Simulation summary

According to LAK ΔSCF on r²SCAN geometries, an In atom (neighbours O at 2.05, 2.09, 2.10, 2.14 and 2.40 Å; nearest metal Zn at 2.95 Å; 3.5 Å from the defect) at interstitial H (charge +1; as a hydroxyl; nearest metals Zn at 2.4 Å, In at 2.6 Å, In at 2.8 Å, In at 2.8 Å and In at 3.4 Å) in amorphous In-Zn-O with In:Zn = 2:1 (remark: not checked against measurements; a learned potential made the glass; includes a lasting rearrangement of the glass; without the cell's charged background, about 0.2 eV higher per unit of positive charge) has an indium 3d core-level binding energy minus its mean value in the film without defects of 0.16 eV.